First-principles data

Formula  Space group  Case  Method  Remark  ⁹¹Zr Fermi contact term A_iso [MHz]
monoclinic ZrO2  P21/c  Al on Zr's site, charge 0, spin 1/2, about C1 symmetry, nucleus: Zr with 7 O at 2.03 to 2.34 Å, 2.34 Å from the atom with the most spin  DD-PBE0 on HSE06 geometries  a lower, rearranged state exists; the isotropic part is numerically unsure by about 3 MHz; the isotropic part lacks core polarization  8.90